Computed values

* LiCu2Si in Fm-3m, cubic, P = 15 GPa: LDA lowest optical phonon at the zone centre (negative if imaginary) 184.8 cm⁻¹
* CaLaNb2O6 in R32, rhombohedral: HSE12s+SOC volume 12.6 Å³ per atom
* TiWC in P31m, trigonal: HSE06 density of states within about 0.2 eV of the Fermi level 0.298 states/eV per atom
* NaAgHgGeSSe3 in P1, triclinic: HSE06 mean electron mass 0.15 electron masses
* As2Se3 (arsenic selenide) in P-3m1, trigonal, (0001) in-plane biaxial strain of +2.4%: rVV10 energy relative to the unstrained cell 9.048 meV/atom, mean in-plane stress, positive in tension 2.367 GPa
* Au3AgNi2 in P4/mmm, tetragonal: HLE17 density of states within about 0.2 eV of the Fermi level 0.738 states/eV per atom, largest spin moment on one atom 0.000 μB
* ScTaP2 in P4/mmm, tetragonal: HSE06 (remark: without LO-TO splitting) top optical phonon 410 cm⁻¹
* In4BiSb3 in I4mm, tetragonal, P = 2 GPa: r2SCAN computed band gap 0.00 eV
* ScRu2Ga in Fm-3m, cubic: r2SCAN computed band gap 0.00 eV
* ScGe2SbSe5 in Cm, monoclinic: PBEsol transverse speed of sound in a polycrystal 2.139 km/s, elastic Debye temperature 245.3 K
* NaBaOH in P4/nmm, tetragonal: PBEsol (remark: without LO-TO splitting) top optical phonon 1050 cm⁻¹
* Cu2GeS2Te in Cm: r2SCAN lattice constant a 6.803 Å, lattice constant b 11.46 Å, lattice constant c 3.934 Å, density 5.194 g/cm³, mean distance to the nearest neighbour 2.323 Å, mean distance from Ge to its 2 nearest neighbours 2.245 Å
* Zr2N2Te in P6_3/mmc, hexagonal, P = 5 GPa: SevenNet-0 (machine-learned potential) (remark: without LO-TO splitting) top optical phonon 483 cm⁻¹
* Pb4CGe3 in P-4m2: rev-vdW-DF2 lowest optical phonon at the zone centre (negative if imaginary) 21.29 cm⁻¹
* LaScGa2 in P4/mmm, tetragonal, +1% strain along the [001] axis, no transverse cell relaxation: r2SCAN (remark: without LO-TO splitting) top optical phonon 199 cm⁻¹
* RbNa2H3 in Immm, orthorhombic: HSE06 longest distance from Na to its first shell of neighbours 2.388 Å
* La2CN2O2 in P-3m1, trigonal: PBEsol (remark: doubtful) mean electron mass 1.37 electron masses
* BaMgAl3 in I-4m2, tetragonal: HISS density of states within about 0.2 eV of the Fermi level 0.274 states/eV per atom, shear modulus (Hill average) 39.75 GPa, Young's modulus (Hill average) 93.91 GPa, elastic constant C11 86.52 GPa, elastic constant C12 28.50 GPa, elastic constant C13 29.31 GPa
* ScAgAl in Amm2, orthorhombic: PET-OMat-S (machine-learned potential) volume 19.0 Å³ per atom
* Sc2Te3 (scandium(III) telluride) in P2_1/m, monoclinic: PET-OMat-S (machine-learned potential) (remark: without LO-TO splitting) top optical phonon 259 cm⁻¹
* Ga3BN3P in P3m1: PBEsol+D3(BJ)-ATM volume 11.4 Å³ per atom
* ScYTl2Te3S in Pm, monoclinic: r2SCAN density 6.327 g/cm³, mean distance to the nearest neighbour 2.948 Å, lattice constant a 7.346 Å, lattice constant b 4.248 Å, lattice constant c 8.463 Å, β of the conventional cell 107.9 °
* PdAu2Zn2 in R-3m, rhombohedral, (0001) biaxial strain, ε_∥ = -1.5%, ε_⊥ = 0: PBEsol density of states within about 0.2 eV of the Fermi level 0.204 states/eV per atom, energy relative to the unstrained cell 8.605 meV/atom, mean in-plane stress, positive in tension -6.369 GPa
* SnGe3O4 in P1, triclinic, (001) in-plane biaxial strain of +1.5%: r²SCAN+rVV10 computed band gap 1.89 eV
* ZrTi2Si2 in P4/mbm, tetragonal: r2SCAN resistivity from phonons at 300 K (in the basal plane) 33.43 μΩ cm, resistivity from phonons at 300 K (along c) 17.64 μΩ cm, electron-phonon coupling constant λ 0.337, electrons' mean free path at 300 K 5.059 nm
* PtZnAgSb in F-43m, cubic: SevenNet-0 (machine-learned potential) lowest optical phonon at the zone centre (negative if imaginary) 39.53 cm⁻¹
* Mg5STe4 in I-4m2, tetragonal: PET-OMAD-S (machine-learned potential) shear modulus (Hill average) 12.25 GPa, Young's modulus (Hill average) 33.18 GPa, elastic constant C11 58.96 GPa, elastic constant C12 24.83 GPa, elastic constant C13 32.74 GPa, elastic constant C33 43.61 GPa
* Ag2ZnSnS4 (silver zinc tin sulfide) in I-42m, tetragonal, (110) biaxial strain, ε_∥ = +1%, ε_⊥ = 0: PBEsol lowest optical phonon at the zone centre (negative if imaginary) 47.74 cm⁻¹
* HfMn2Pt9 in P-3m1: r2SCAN (remark: without LO-TO splitting) top optical phonon 204 cm⁻¹
* CuPdNi2Ge2 in P4mm, tetragonal: r²SCAN+rVV10 volume 13.2 Å³ per atom
* Sr3HfTi2Pt6 in Cmmm, orthorhombic: r2SCAN volume 20.3 Å³ per atom
* MgCoNi2C in P4/mmm, tetragonal: PBEsol density 6.670 g/cm³, mean distance to the nearest neighbour 2.023 Å, lattice constant a 3.791 Å, lattice constant c 3.682 Å, mean distance from the Co site to its 2 nearest neighbours 1.841 Å